Computed values

1. Ti5Ir3 [P63/mcm], neutral H interstitial, 32-atom cell: BLYP D(E) averaged from about 0.4 eV below to about 0.4 eV above EF 1.042 states/eV per atom
2. L21 TiCo2Al, W dopant on an Al site (W_Al), sublattice concentration 1/8: DFT-r2SCAN D(E) averaged from about 0.4 eV below to about 0.4 eV above EF 0.355 states/eV per atom, spin polarization around the Fermi energy 92.99 %, M_tot per cell 11 Bohr magnetons, largest local magnetic moment (spin contribution) 1.046 Bohr magnetons
3. La2Cr2C3 [C2/m]: DFT (LDA) D(E) averaged from about 0.4 eV below to about 0.4 eV above EF 0.669 states/eV per atom
4. hexagonal VWPt6 [P-6m2, hexagonal]: HISS D(E) averaged from about 0.4 eV below to about 0.4 eV above EF 0.371 states/eV per atom